DFT results

We ran r2SCAN with HSE06 band edges on interstitial P in cubic BAs in F-43m (remark: a lower state may be missing; not converged with the cell's size; a charge may not be stable) and found that its acceptor level (0/−1) above E$_{v}$ is 0.86 eV and its acceptor level (0/−1) below E$_{c}$ is 0.96 eV.

We ran DFT-HSE06 on substitutional B on the C site next to substitutional B on the C site in beta-silicon carbide (most stable configuration of each charge state) (remark: not checked against measurements) and found that its donor level (+1/0) above E$_{v}$ is 0.09 eV, its pressure coefficient of ε(+1/0) − E$_{V}$ is 0 meV/GPa and its d(E$_{C}$ − E$_{T}$)/dp, +1/0 level is -3 meV/GPa.